Simulation summary

methylated amorphous SiO$_{2}$ with 2.8 Si-CH$_{3}$/nm² and 1.4 OH/nm² (model of SiOCH), tricarbonyl(1,3-cyclohexadiene)ruthenium adsorbed, 10 Pa gas pressure, 1.45 nm² cell by transition-state theory on rev-vdW-DF2//r2SCAN+rVV10 (remark: not checked against measurements; one patch of a glass that a learned potential made; the slab may have a lower form) => log10 of the equilibrium fractional coverage by the intact molecule, ignoring reactions (250 °C) -9.5